First-principles data

compound & symmetry & system & functional & ionization potential [eV] \\
\hline
Al$_{2}$CS & R-3m, No. 166 & (11-20) face, 6.4 Å film & PBEsol & 4.73 \\